First-principles data

diamond cubic Si, substitutional indium impurity, spin magnetic moments of 1 and 0 μB in charge states 0 and -1, respectively / DD-r2SCAN (remark: depends on the cell's size; such values missed their lab check) / Franck–Condon relaxation energy in charge state 0 after a vertical transition from charge state -1 0.02 eV / Huang–Rhys S of the final charge state 0 after a vertical transition at the geometry of charge state -1 0.98 / effective phonon energy ħΩ in charge state 0, along the 0/-1 configuration coordinate 24 meV / Franck–Condon relaxation energy in charge state -1 after a vertical transition from charge state 0 0.03 eV / Huang–Rhys S of the final charge state -1 after a vertical transition at the geometry of charge state 0 1.1 / effective phonon energy ħΩ in charge state -1, along the 0/-1 configuration coordinate 29 meV
monoclinic HfO<sub>2</sub>, indium incorporated on the hafnium sublattice, spin magnetic moments of 2 and 1 μB in charge states +1 and 0, respectively / HISS (remark: the same atoms are lower as another defect; from an extrapolated curve; such values missed their lab check) / Franck–Condon relaxation energy in charge state +1 after a vertical transition from charge state 0 1.32 eV / Huang–Rhys S of the final charge state +1 after a vertical transition at the geometry of charge state 0 42
alpha-quartz SiO2 in P3221, P on Si's site next to a vacancy of O, net spin 0 μB at charge +1 and 1 μB at charge 0, in a metastable form at charge 0 / DFT-HSE06 (remark: from an extrapolated curve; such values missed their lab check) / Franck–Condon relaxation energy in charge state 0 after a vertical transition from charge state +1 2.32 eV / Huang–Rhys S of the final charge state 0 after a vertical transition at the geometry of charge state +1 85
beta-Si3N4 in P63/m, interstitial Si, net spin 0 μB at charge -2 and 1 μB at charge -3 / DFT-HSE06 (remark: such values missed their lab check) / Franck–Condon relaxation energy in charge state -2 after a vertical transition from charge state -3 1.40 eV / Franck–Condon relaxation energy in charge state -3 after a vertical transition from charge state -2 1.80 eV
wurtzite GaN in P6<sub>3</sub>mc, #186, interstitial iridium atom, spin magnetic moments of 0 and 1 μB in charge states +1 and 0, respectively / DFT-HSE06 (remark: a lower electronic state was found; such values missed their lab check) / Franck–Condon relaxation energy in charge state +1 after a vertical transition from charge state 0 1.29 eV / Huang–Rhys S of the final charge state +1 after a vertical transition at the geometry of charge state 0 66 / effective phonon energy ħΩ in charge state +1, along the +1/0 configuration coordinate 18 meV / Franck–Condon relaxation energy in charge state 0 after a vertical transition from charge state +1 0.87 eV / Huang–Rhys S of the final charge state 0 after a vertical transition at the geometry of charge state +1 46 / effective phonon energy ħΩ in charge state 0, along the +1/0 configuration coordinate 17 meV
4H-SiC in P6<sub>3</sub>mc, #186, vacant carbon site, C site with quasi-cubic stacking, spin magnetic moments of 1 μB in the +1 charge state and 0 μB in the 0 charge state, with the 0 state in a metastable atomic configuration / DFT-HSE06 (remark: such values missed their lab check) / Franck–Condon relaxation energy in charge state +1 after a vertical transition from charge state 0 0.71 eV / Huang–Rhys S of the final charge state +1 after a vertical transition at the geometry of charge state 0 16 / effective phonon energy ħΩ in charge state +1, along the +1/0 configuration coordinate 39 meV / Franck–Condon relaxation energy in charge state 0 after a vertical transition from charge state +1 0.66 eV / Huang–Rhys S of the final charge state 0 after a vertical transition at the geometry of charge state +1 15 / effective phonon energy ħΩ in charge state 0, along the +1/0 configuration coordinate 41 meV